Computed values

1. gallium monoarsenide (F-43m, no. 216), recoiling As atom, E_PKA = 22.6 eV, one run, T = 0 K, 144 atoms, CN = 4 (Ga), initial velocity along [-0.2 -1 -0.57], 29° off the PKA→bonded neighbor vector, impact parameter b = 1.2 Å to Ga 2.1 Å ahead: RPBE on r2SCAN geometries (remark: not checked against measurements) total formation energy of the relaxed residual defects 2.40 eV
2. carborundum (F-43m, no. 216), recoiling C atom, primary knock-on atom with 4 bonds to Si, initial kinetic energy 27.1 eV, directed along [0.75 0.4 1], 54° from head-on with a bonded neighbor, aimed 1.0 Å wide of the C atom 2.9 Å ahead, one 184-atom simulation at 0 K: RPBE on r2SCAN geometries (remark: not checked against measurements; run without spin, though a magnetic state lies lower) total formation energy of the relaxed residual defects 10.82 eV
3. Si3N4, recoiling N atom, β-Si3N4 structure, on a threefold axis, bonded to 3 Si, 182-atom cell at 0 K, kicked along [-0.01 0.26 -0.26 -1], 64° from pointing at a bonded neighbour, on a line that passes 1.5 Å from the N atom 2.4 Å ahead, one trajectory after a recoil of 17.2 eV: RPBE on r2SCAN geometries (remark: not checked against measurements) total formation energy of the relaxed residual defects 7.75 eV
4. Al2O3, recoiling O atom, corundum structure, bonded to 4 Al, 190-atom cell at 0 K, kicked about 3° off the line of one of its bonds, away from that neighbour, 45° from pointing at a bonded neighbour, 60° from the c axis, on a line that passes 1.0 Å from the O atom 4.5 Å ahead: r2SCAN molecular dynamics (remark: not checked against measurements) excess energy of the relaxed damaged cell over the undamaged cell following a recoil of 35.7 eV 11.67 eV
5. SiGe (F-43m), recoiling Si atom, bonded to 4 Ge, 144-atom cell at 0 K, kicked about 3° off [110], 38° from pointing at a bonded neighbour, on a line that passes 0.2 Å from the Si atom 3.9 Å ahead, one trajectory after a recoil of 20.6 eV: HSE06 on r2SCAN geometries (remark: not checked against measurements) total formation energy of the relaxed residual defects 7.07 eV
6. aluminium nitride (P6_3mc, no. 186), recoiling Al atom, wurtzite structure, bonded to 4 N, 192-atom cell at 0 K, kicked along [-0.7 1 -0.3 0.12], 50° from pointing at a bonded neighbour, on a line that passes 0.8 Å from the Al atom 3.0 Å ahead, one trajectory after a recoil of 39.1 eV: HSE06 on r2SCAN geometries (remark: not checked against measurements) total formation energy of the relaxed residual defects 11.55 eV
7. MgO (Fm-3m), recoiling O atom, bonded to 6 Mg, 184-atom cell at 0 K, kicked along [0.2 -0.44 1], 26° from pointing at a bonded neighbour, on a line that passes 0.8 Å from the Mg atom 4.6 Å ahead, one trajectory after a recoil of 42.8 eV: DFT-r2SCAN (remark: not checked against measurements) total formation energy of the relaxed residual defects 10.04 eV
8. silicon(IV) oxide, recoiling O atom, low-quartz structure, struck atom bound to 2 Si, 0 K box of 180 atoms, launched away from one neighbour ca. 3° off their bond line, 43° off a direct hit on a bonded atom and 109° off the c axis, Si lying 1.2 Å ahead at a lateral offset of 1.1 Å: r2SCAN molecular dynamics (remark: not checked against measurements) excess energy of the relaxed damaged cell over the undamaged cell following a recoil of 18.8 eV 8.23 eV, excess energy of the relaxed damaged cell over the undamaged cell following a recoil of 20.6 eV 7.76 eV
9. hafnium dioxide, recoiling O atom, monoclinic baddeleyite structure, axes a < b < c, β = 99°, bonded to 3 Hf, 192-atom cell at 0 K, kicked about 3° off the line of one of its bonds, towards that neighbour, 3° from pointing at a bonded neighbour, 68° from the c axis, on a line that passes 0.1 Å from the Hf atom 2.0 Å ahead, one trajectory after a recoil of 35.7 eV: RPBE on r2SCAN geometries (remark: not checked against measurements) total formation energy of the relaxed residual defects 4.80 eV